Within DFT (r2SCAN), Ba3In2Si2 in #71 is found to have a states at the Fermi level of 0.38 per eV per atom.
NbVP in Pnma was studied in DFT (r2SCAN), where its states at the Fermi level equals 0.60 per eV per atom.
Within DFT (r2SCAN), Y12Ga9Ge11 in #38 is found to have a states at the Fermi level of 0.28 per eV per atom.
Ca2InBi5 in #65 was studied in r2SCAN+rVV10, where its states at the Fermi level equals 0.56 per eV per atom.
Within DFT (r2SCAN), Y3Ir2Ge3 in #63 is found to have a states at the Fermi level of 0.38 per eV per atom.
Within DFT (r2SCAN), YbCo3P2 in Pmmn is found to have a states at the Fermi level of 0.65 per eV per atom.
Within DFT (r2SCAN), Ta3MnRu2 in Cmmm is found to have a states at the Fermi level of 0.74 per eV per atom.
SmRhBi in #62 was studied in DFT (r2SCAN), where its states at the Fermi level equals 0.55 per eV per atom.
Within DFT (r2SCAN), Sr3PtZn3 in #12 is found to have a states at the Fermi level of 0.62 per eV per atom.
La2YRh4As3 in #115 was studied in DFT (r2SCAN), where its states at the Fermi level equals 0.53 per eV per atom.
Within DFT (r2SCAN), YFeIr in #74 is found to have a states at the Fermi level of 0.55 per eV per atom.
Zr8C5 in #166 was studied in DFT (r2SCAN), where its states at the Fermi level equals 0.30 per eV per atom.
WRhPt in #44 was studied in DFT (r2SCAN), where its states at the Fermi level equals 0.53 per eV per atom.
Zr6SnBi2 in P-62m was studied in DFT (r2SCAN), where its states at the Fermi level equals 0.27 per eV per atom.
Y5Rh2Ir in #55 was studied in DFT (r2SCAN), where its states at the Fermi level equals 0.49 per eV per atom.
Within DFT (r2SCAN), Pd2Zn in #164 is found to have a states at the Fermi level of 0.25 per eV per atom.
Within DFT (r2SCAN), La6AlSi2 in Immm is found to have a states at the Fermi level of 0.80 per eV per atom.
La2Ni3IrSi4 in P4mm was studied in DFT (r2SCAN), where its states at the Fermi level equals 0.58 per eV per atom.
Within r2SCAN+rVV10, SrPa2Se5 in #140 is found to have a states at the Fermi level of 0.41 per eV per atom.
Within r2SCAN+rVV10, CrTiTe4 in #10 is found to have a states at the Fermi level of 0.34 per eV per atom.
Within DFT (r2SCAN), Ba2CuAu6Sn in #12 is found to have a states at the Fermi level of 0.34 per eV per atom.
CaMg2Ge2 in #129 was studied in DFT (r2SCAN), where its states at the Fermi level equals 0.25 per eV per atom.
Within DFT (r2SCAN), Sc2Pd2GaAl3 in Cm is found to have a states at the Fermi level of 0.42 per eV per atom.
Within DFT (r2SCAN), FeRhPd2Pt2 in #26 is found to have a states at the Fermi level of 0.80 per eV per atom.